First-principles data

Sn₃Ag₂ [P3̄m1]
functional: MACE-MPA-0 (machine-learned potential)
softest optical mode frequency at q = 0 (negative if unstable): 32.15 cm⁻¹

Zn₂STe [P3m1], +3% uniaxial strain along [11-20], other dimensions held
functional: Stillinger-Weber (force field)
softest optical mode frequency at q = 0 (negative if unstable): 46.55 cm⁻¹

CsTaOBrCl3 [P1]
functional: PBEsol
softest optical mode frequency at q = 0 (negative if unstable): 38.02 cm⁻¹
mean clamped-ion dielectric constant: 3.484
orientationally averaged refractive index in the long-wavelength limit: 1.867

Cu₂RbCsBrCl₃ [Cm]
functional: PBEsol
softest optical mode frequency at q = 0 (negative if unstable): 28.58 cm⁻¹
mean clamped-ion dielectric constant: 3.680
orientationally averaged refractive index in the long-wavelength limit: 1.919

V4SiTe8 [F-43m]
functional: r2SCAN
remark: doubtful
softest optical mode frequency at q = 0 (negative if unstable): -404.2 cm⁻¹

ZnHg4Se5 [I-4m2]
functional: Stillinger-Weber (force field)
softest optical mode frequency at q = 0 (negative if unstable): 34.50 cm⁻¹

L12 Pd₃Ti, +2% biaxial strain in the (001) plane, other dimensions held
functional: r2SCAN
softest optical mode frequency at q = 0 (negative if unstable): 113.7 cm⁻¹

plumbous oxide (PbO) [P4₂/mnm]
functional: PBEsol
softest optical mode frequency at q = 0 (negative if unstable): -245.8 cm⁻¹

MgSnBr6 [R-3], -3% biaxial strain in the (0001) plane
functional: PBEsol
softest optical mode frequency at q = 0 (negative if unstable): 46.31 cm⁻¹

Sn₄STe₃ [R3̄m]
functional: N12
softest optical mode frequency at q = 0 (negative if unstable): -61.79 cm⁻¹

Sc2FeRuIn2 [Amm2]
functional: SOGGA
softest optical mode frequency at q = 0 (negative if unstable): 111.7 cm⁻¹

InZnAgTi [P4mm]
functional: PET-OMAD-S (machine-learned potential)
softest optical mode frequency at q = 0 (negative if unstable): 80.61 cm⁻¹